Simulation summary

AlCl₄(ads) → AlCl₃(ads) + Cl(ads) on Al-terminated D023-ZrAl₃(110) / optB88-vdW//rev-vdW-DF2 (remark: the same calculation in rev-vdW-DF2 missed its lab check; no saddle was found on the path) / barrier along the proposed path, relative to the adsorbed reactant: 0.00 eV